Computed values

With MACE-MPA-0 (machine-learned potential), we obtain for trigonal HfTa$_2$O$_6$ (P-3m1, trigonal) (remark: doubtful: it relaxed to a cell whose proportions differ from the given one's by over 8%) an atomic volume of 10.6 A^3/atom.
With PET-MAD-S 1.6 (machine-learned potential), we obtain for trigonal ZrTiTaN$_3$ (P-3m1, trigonal) (P-3m1 ordered phase, 0% dissimilar pairs) an atomic volume of 10.8 A^3/atom.